[WC] LiAg3Cl4 in I-42m, (100) surface, 5.8 Å film: electron affinity = 4.35 eV
[DFT-r2SCAN] Rb2NiSb2, (100) film, about 7 Å thick (on the ordered crystal's own axes), with Bi for the outermost Sb: electron affinity = 2.02 eV